Computed values

Rb3CaH5 (space group P4/mmm), element: H, temperature: 600, vacancies: 2 by PET-MAD, by classical dynamics => activation energy of H's diffusion with 2% of its sites empty, in dynamics under a universal potential 0.49 eV